{"compound": "Sn3SiO8", "space_group": "P2", "method": "PBEsol", "ΔE_f [eV per atom]": -1.96}
{"compound": "hexagonal Na3Bi", "space_group": "#194", "method": "r2SCAN", "ΔE_f [eV per atom]": -0.40, "experiment": "formation enthalpy -190.5 kJ/mol"}
{"compound": "PbGeSe2Te", "system": "nanosheet", "method": "LDA", "remark": "doubtful: it includes the strain energy of another functional's geometry", "ΔE_f [eV per atom]": -0.02}
{"compound": "MoB2", "space_group": "#194", "method": "rev-vdW-DF2", "remark": "doubtful: it includes the strain energy of another functional's geometry", "ΔE_f [eV per atom]": -0.35, "experiment": "MoB2 (phase not stated): formation enthalpy -23 kcal/mol (298 K)"}
{"compound": "VO2", "space_group": "#139", "method": "PBEsol", "ΔE_f [eV per atom]": -2.37, "experiment": "V2O4 (P21/c): formation enthalpy -342 kcal/mol (298 K)"}
{"compound": "Sc2In2AlN5", "space_group": "#160", "method": "PBE", "remark": "doubtful: it includes the strain energy of another functional's geometry", "ΔE_f [eV per atom]": -0.78}
{"compound": "Ga2PSb", "space_group": "#115", "system": "P-4m2 order with 17% unlike pairs", "method": "SevenNet-0 (machine-learned potential)", "ΔE_f [eV per atom]": -0.24}
{"compound": "La5Pb3", "space_group": "P63/mcm", "method": "r2SCAN", "ΔE_f [eV per atom]": -0.76, "experiment": "formation enthalpy -575.7 kJ/mol (direct isoperibol calorimetry)"}
{"compound": "SrAl2TiO6", "space_group": "#123", "method": "LDA", "remark": "doubtful: it includes the strain energy of another functional's geometry", "ΔE_f [eV per atom]": -3.07}
{"compound": "In2AsSb", "space_group": "P3m1", "method": "SCAN", "remark": "doubtful: it includes the strain energy of another functional's geometry", "ΔE_f [eV per atom]": -0.21}
{"compound": "MgCd2ZnS4", "space_group": "#156", "method": "PBE", "remark": "doubtful: it includes the strain energy of another functional's geometry", "ΔE_f [eV per atom]": -0.86}
{"compound": "Fe3Co2O5", "space_group": "#166", "method": "PBEsol", "ΔE_f [eV per atom]": -0.77}
{"compound": "hexagonal GdInO3", "method": "PBE+U", "ΔE_f [eV per atom]": -2.94}
{"compound": "In2CO", "space_group": "P-6m2", "method": "LDA", "ΔE_f [eV per atom]": -0.18}
{"compound": "Sc5Al2P7", "space_group": "#12", "method": "PBE", "ΔE_f [eV per atom]": -1.15}
{"compound": "Mn6Pt5Ni", "space_group": "Pmmm", "method": "PET-OMat-S (machine-learned potential)", "ΔE_f [eV per atom]": -0.31}
{"compound": "MgCdZn2O4", "space_group": "#38", "method": "LDA", "remark": "doubtful: it includes the strain energy of another functional's geometry", "ΔE_f [eV per atom]": -1.79}
{"compound": "LiCoPO4", "space_group": "R-3", "method": "rev-vdW-DF2", "ΔE_f [eV per atom]": -1.94}
{"compound": "HfReSe4", "space_group": "#10", "method": "PET-OMAD-S (machine-learned potential)", "remark": "doubtful: it includes the strain energy of another functional's geometry", "ΔE_f [eV per atom]": -0.65}
{"compound": "PdNi6CuIn4", "space_group": "#25", "method": "r2SCAN", "ΔE_f [eV per atom]": -0.03}
{"compound": "TaTiWC3", "space_group": "#44", "method": "PBE", "ΔE_f [eV per atom]": -0.53}
{"compound": "MoReTe4", "space_group": "#8", "method": "LDA", "ΔE_f [eV per atom]": 0.02}
{"compound": "NbSe2", "system": "nanosheet", "method": "PBE", "ΔE_f [eV per atom]": -0.87}
{"compound": "CrCuInAl", "space_group": "#99", "method": "PET-OMat-S (machine-learned potential)", "remark": "not the ground state", "ΔE_f [eV per atom]": 0.07}